DFT results

* rhombohedral bismuth arsenide BiAs (R3̄m, no. 166): r2SCAN+rVV10 modulus of elasticity in shear 21 GPa, elastic modulus (E) 53 GPa
* cubic thorium arsenide ThAs (Fm3̄m, no. 225): r2SCAN+rVV10 modulus of elasticity in shear 51.6 GPa, elastic modulus (E) 134 GPa
* orthorhombic molybdenum oxide Mo₂O₃ (Pbcn, no. 60): r2SCAN+U modulus of elasticity in shear 71 GPa, elastic modulus (E) 191 GPa
* YMgCuAs2 (P3m1): r2SCAN+rVV10 modulus of elasticity in shear 46 GPa, elastic modulus (E) 115 GPa
* rhombohedral scandium zirconium tantalum carbide ScZrTa₃C₅ (R3m, no. 160): r2SCAN modulus of elasticity in shear 209 GPa, elastic modulus (E) 501 GPa
* cubic La-Lu-Mg-Al compound LaLuMgAl (F4̄3m, no. 216): r2SCAN modulus of elasticity in shear 35 GPa, elastic modulus (E) 86 GPa
* orthorhombic CaMg(BO₃)F (Pnma, no. 62): r2SCAN modulus of elasticity in shear 51 GPa, elastic modulus (E) 132 GPa
* SrNi5 (Cmcm): r2SCAN modulus of elasticity in shear 46 GPa, elastic modulus (E) 121 GPa
* monoclinic Ti-Pd-Au compound TiPdAu₃ (Cm, no. 8): r2SCAN modulus of elasticity in shear 57 GPa, elastic modulus (E) 155 GPa
* tetragonal magnesium manganese tin antimonide Mg₂Mn₂SnSb (P4mm, no. 99): r2SCAN modulus of elasticity in shear 32 GPa, elastic modulus (E) 81 GPa
* Sr3Cu2Tc3O10 (P1): r2SCAN+U modulus of elasticity in shear 71 GPa, elastic modulus (E) 187 GPa
* orthorhombic calcium cobalt aluminum silicide CaCo₂AlSi₂ (Pmm2, no. 25): r2SCAN modulus of elasticity in shear 73 GPa, elastic modulus (E) 181 GPa